Simulation summary

Formula; Space group; Case; Functional; Remark; Lowest optical phonon frequency at Γ (imaginary shown as negative) [1/cm]
Ga4Al3As7; Cm; Cm order with 48% unlike pairs; MACE-MPA-0 (machine-learned potential); -; 64.21
Pt3S2Se4; C2/m; -2.4% biaxial strain in the (001) plane, other dimensions held; PET-MAD-S 1.6+D3(BJ) (machine-learned potential); doubtful: it relaxed to a cell whose proportions differ from the given one's by over 8%; 86.67
Hg2ZnS2Se; P3m1; -3% uniaxial strain along [1-100], other dimensions held; Stillinger-Weber (force field); -; 44.93
La2NiMnS6; Fm-3m; -; MACE-MPA-0 (machine-learned potential); -; -140.5